* gas-phase electron-impact dissociative ionization e + SiH3(CF3) → SiH3⁺ + CF3 + 2e: ωB97M-V//ωB97X-D3(BJ) (remark: not checked against measurements) thermochemical threshold energy at 0 K 11.70 eV
* dissociative attachment process e + MoHF → F + MoH⁻ in the gas phase: PBE0-D3(BJ)//ωB97X-D3(BJ) (remark: not checked against measurements; a ground state's spin is unsure) thermochemical threshold energy at 0 K 4.53 eV
* dissociative electron attachment to gas-phase Zr(NH2)4 forming NH2⁻ and Zr(NH2)3: CCSD(T)//ωB97X-D3(BJ) (remark: not checked against measurements) thermochemical threshold energy at 0 K 3.53 eV
* the gas-phase dissociative ionization e⁻ + W(NtBu)2(NMe2) → W(NtBu)(NMe2) + NtBu⁺ (rearranged) + 2 e⁻: ωB97M-V//ωB97X-D3(BJ) (remark: not checked against measurements; a ground state's spin is unsure) thermochemical threshold energy at 0 K 11.77 eV
* gas-phase dissociative ionization e⁻ + SnMe2(SiH3) → SnMe2⁺ + SiH3 + 2 e⁻: PBE0-D3(BJ)//ωB97X-D3(BJ) (remark: not checked against measurements) thermochemical threshold energy at 0 K 9.26 eV
* gas-phase dissociative electron attachment e⁻ + Mn(MeCp)(CO)3 → Mn(CO)3⁻ + MeCp: r2SCAN-D4//ωB97X-D3(BJ) (remark: not checked against measurements; the double hybrid and the other functionals disagree; a ground state's spin is unsure) thermochemical threshold energy at 0 K 3.14 eV
* electron-impact cracking of SbFCl gas to SbF⁺ + Cl + 2e⁻: PBE0-D3(BJ)//ωB97X-D3(BJ) (remark: not checked against measurements) thermochemical threshold energy at 0 K 12.03 eV
* the gas-phase ion-pair formation e⁻ + CH2Ph → C7H6⁺ (SMILES [CH]c1ccccc1) + H⁻ + e⁻, parent molecule: benzyl radical: ωB97M-V//ωB97X-D3(BJ) (remark: not checked against measurements) thermochemical threshold energy at 0 K 11.33 eV
* the gas-phase dissociative ionization e⁻ + GeCl(NMe2)2 → GeCl(NMe2)⁺ + NMe2 + 2 e⁻: r2SCAN-D4//ωB97X-D3(BJ) (remark: not checked against measurements) thermochemical threshold energy at 0 K 9.12 eV
* gas-phase dissociative electron attachment e⁻ + GaMe → Ga + CH3⁻: r2SCAN-D4//ωB97X-D3(BJ) (remark: not checked against measurements) thermochemical threshold energy at 0 K 2.62 eV
* electron-impact cracking of GaH2F gas to GaH2⁺ + F + 2e⁻: ωB97M-V//ωB97X-D3(BJ) (remark: not checked against measurements) thermochemical threshold energy at 0 K 12.61 eV
* gas-phase dissociative ionization e⁻ + BMe2(OH) → BMe2 + OH⁺ + 2 e⁻: CCSD(T)//ωB97X-D3(BJ) (remark: not checked against measurements) thermochemical threshold energy at 0 K 19.32 eV